When the band of the Si-H stretch of SiH3 bonded to Si (2 modes per cell) at the reacting site after the step Si2H6(g) → Si2H5* + H* (at two bonded surface atoms (bare Si and bare Si)) on Si(110) with adsorbed H covering the rest of the surface (cell area 1.3 nm²) is calculated with r²SCAN+rVV10 (remark: the product may have lower forms), the mean harmonic wavenumber weighted by IR intensity is 2206 cm-1, the anharmonic vibrational frequency in the Morse approximation is 2129 cm-1 and the harmonic wavenumber with deuterium substituted for hydrogen is 1583 cm-1.
We ran rev-vdW-DF2 on the band of the Si-O stretch of O bonded to Hf and Si (the higher in wavenumber of 2 such; one mode per cell) at the reacting site after the step O-H* + O-Hf(NEtMe)3* → (O)2Hf(NEtMe)2* + HNEtMe (earlier: Hf(NEtMe)4 binds at O-H and loses NEtMe as HNEtMe) on amorphous SiO<sub>2</sub> surface with 4.1 OH groups per nm² (cell area 1.5 nm²) (remark: such values missed their lab check in r2SCAN+rVV10; one small patch, and a learned potential made the glass; the product may have lower forms) and found that its ν̃_harm is 998 cm-1.